Simulation summary

Within r2SCAN, AgZn2BO4 (space group I-42m) is found to have a formation energy of -1.7 eV per atom.
tetragonal Hf$_{4}$MnFe$_{3}$ (space group P4/mmm) was studied in BEEF-vdW (remark: doubtful: it includes the strain energy of another functional's geometry), where its formation energy equals -0.3 eV per atom.
Within PET-OMAD-S (machine-learned potential), Sc2Zn (space group Pnma) is found to have a formation energy of -0.3 eV per atom.
Within r2SCAN, monoclinic Ni$_{2}$CuAl$_{4}$ (space group C2/m) is found to have a formation energy of -0.4 eV per atom.
Within r2SCAN, orthorhombic InGa$_{5}$Sb$_{3}$As$_{3}$ (space group Pmm2) is found to have a formation energy of -0.3 eV per atom.
W3Si5Ge (space group C2) was studied in PBEsol, where its formation energy equals -0.3 eV per atom.
Within HSE06+D3(BJ), a two-dimensional structure of rhombohedral Hf$_{3}$SSe$_{2}$Te$_{3}$ (space group R3) (number of layers: 1) (remark: doubtful: it includes the strain energy of another functional's geometry) is found to have a formation energy of -1.1 eV per atom.
Within r2SCAN, tetragonal ordered Zn$_{0.2}$Cd$_{0.8}$Se (space group I$\bar{4}$) is found to have a formation energy of -0.8 eV per atom.